Q: What does HSE06+D3 give for BiSeI (P2₁/m, No. 11)?
A: The mean distance from the I site to its 3 nearest neighbours is 3.266 Å.

Q: What does PBEsol give for CdTi₂I₄ (C2/m, No. 12)?
A: The mean distance from the I site to its 3 nearest neighbours is 2.815 Å.